Q: What does mBEEF give for the (11-20) surface of Ge2Te3 (R-3m) (10.1 Å film) (remark: doubtful: it includes the strain energy of another functional's geometry)?
A: The surface formation energy is 0.23 J m-2.

Task: estimate the HISS result for the CdTlSbBr6(11-20) surface (P312) (slab thickness = 14.3 Å) (remark: doubtful: it includes the strain energy of another functional's geometry).
Answer: surface formation energy 0.07 J m-2

Q: What does DFT-HSE06 give for the (101) surface of SrFe2P2 (I4/mmm) (3.6 Å film) (remark: doubtful: it includes the strain energy of another functional's geometry)?
A: The surface formation energy is 0.40 J m-2.

Task: estimate the DFT-PBEsol result for the (110) surface of MnN (I4/m) (15.8 Å film).
Answer: surface formation energy 1.00 J m-2

Task: estimate the r2SCAN+rVV10 result for the CuPd3Fe(010) surface (Cmcm) (slab thickness = 8.9 Å) (remark: doubtful: it includes the strain energy of another functional's geometry).
Answer: surface formation energy 1.85 J m-2

Task: estimate the DFT (LDA) result for the CaLi2I4(110) surface (C2/m) (slab thickness = 4.3 Å) (remark: doubtful: it includes the strain energy of another functional's geometry).
Answer: surface formation energy 0.23 J m-2

Task: estimate the r2SCAN+SOC result for the (11-20) surface of BaSrMgPd (R3m) (4.6 Å film).
Answer: surface formation energy 0.38 J m-2

Task: estimate the DFT-r2SCAN result for the Fe3Si4(010) surface (C2/m) (slab thickness = 7.2 Å).
Answer: surface formation energy 1.86 J m-2

Q: What does DFT (LDA) give for the (11-20) surface of YScPd4Sn2 (R-3m) (9.3 Å film) (remark: doubtful: it includes the strain energy of another functional's geometry)?
A: The surface formation energy is 1.48 J m-2.

Task: estimate the DFT-PBEsol result for the CuGdO3(100) surface (Pnma) (slab thickness = 6.2 Å).
Answer: surface formation energy 1.02 J m-2

Q: What does r2SCAN+D3(BJ) give for the Zn5Sc4Ca(101) surface (P4/mmm) (slab thickness = 9.9 Å)?
A: The surface formation energy is 1.73 J m-2.

Q: What does DFT-HSE06 give for the Al5RhIr4(110) surface (P4/mmm) (slab thickness = 4.2 Å) (remark: doubtful: it includes the strain energy of another functional's geometry)?
A: The surface formation energy is 2.42 J m-2.

Q: What does DFT-r2SCAN give for the Tl2HSBr(100) surface (P2_1/m) (slab thickness = 6.0 Å)?
A: The surface formation energy is 0.10 J m-2.

Task: estimate the DFT (LDA) result for the (110) surface of YAgCuIn (F-43m) (4.8 Å film) (remark: doubtful: it includes the strain energy of another functional's geometry).
Answer: surface formation energy 1.29 J m-2

Q: What does MACE-MPA-0 (machine-learned potential) give for the SnIrLa(10-10) surface (P-62m) (slab thickness = 12.9 Å)?
A: The surface formation energy is 1.01 J m-2.

Q: What does DFT-r2SCAN give for the Ni3W(100) surface (I4/mmm) (slab thickness = 5.3 Å)?
A: The surface formation energy is 3.04 J m-2.

Task: estimate the MS-B86bl result for the GaCo2Ta(110) surface (Fm-3m) (slab thickness = 8.3 Å) (remark: doubtful: it includes the strain energy of another functional's geometry).
Answer: surface formation energy 2.53 J m-2

Task: estimate the MACE-MPA-0 (machine-learned potential) result for the La2MgCa(110) surface (P4mm) (slab thickness = 13.0 Å).
Answer: surface formation energy 0.60 J m-2

Task: estimate the PET-OMat-S (machine-learned potential) result for the Al5Ag2Ni(11-20) surface (R3m) (slab thickness = 4.3 Å) (remark: doubtful: the cells may differ in a second way, such as a distortion that only some of them made, so their differences needn't come from the stated change).
Answer: surface formation energy 0.98 J m-2

Task: estimate the DFT-PBEsol result for the Ir4Fe3Cr(100) surface (I4/mmm) (slab thickness = 5.6 Å) (remark: doubtful).
Answer: surface formation energy 3.24 J m-2

Task: estimate the r2SCAN+rVV10 result for the Al3Co4Ta(100) surface (I4/mmm) (slab thickness = 6.1 Å) (remark: doubtful: it includes the strain energy of another functional's geometry).
Answer: surface formation energy 2.65 J m-2

Q: What does MACE-MPA-0 (machine-learned potential) give for a (100)-oriented surface of gadolinium ditelluride (GdTe2) (P4/nmm) (slab thickness = 6.6 Å)?
A: The surface formation energy is 0.57 J m-2.

Q: What does DFT (LDA) give for the Ga2Fe3(11-20) surface (R-3m) (slab thickness = 8.1 Å) (remark: doubtful: it includes the strain energy of another functional's geometry)?
A: The surface formation energy is 2.27 J m-2.

Q: What does DFT-r2SCAN give for the Tl4HgS2(100) surface (P-1) (slab thickness = 3.9 Å)?
A: The surface formation energy is 0.21 J m-2.

Task: estimate the DFT-r2SCAN result for the (110) surface of Pb3Se2Te (P2/m) (7.6 Å film).
Answer: surface formation energy 0.35 J m-2

Q: What does optB88-vdW give for the (11-20) surface of PtPd3 (P-6m2) (8.2 Å film) (remark: doubtful: it includes the strain energy of another functional's geometry)?
A: The surface formation energy is 2.01 J m-2.

Task: estimate the WC result for the CuNiNb6(100) surface (I4/mmm) (slab thickness = 11.6 Å) (remark: doubtful: it includes the strain energy of another functional's geometry).
Answer: surface formation energy 2.45 J m-2

Task: estimate the DFT-r2SCAN result for the Pd6Ca2Sb(100) surface (C2/m) (slab thickness = 4.7 Å).
Answer: surface formation energy 1.19 J m-2

Task: estimate the DFT-r2SCAN result for the AgNaC2(110) surface (P4/mmm) (slab thickness = 10.5 Å).
Answer: surface formation energy 0.22 J m-2

Q: What does r2SCAN+rVV10 give for the CoIr2(100) surface (C2/m) (slab thickness = 18.6 Å) (remark: doubtful: it includes the strain energy of another functional's geometry)?
A: The surface formation energy is 3.42 J m-2.

Q: What does DFT-r2SCAN give for the BiCuSrS3(010) surface (P2_1/m) (slab thickness = 7.9 Å)?
A: The surface formation energy is 0.57 J m-2.

Q: What does DFT-PBEsol give for the GaNi2Y(10-10) surface (P6_3/mmc) (slab thickness = 10.6 Å)?
A: The surface formation energy is 2.05 J m-2.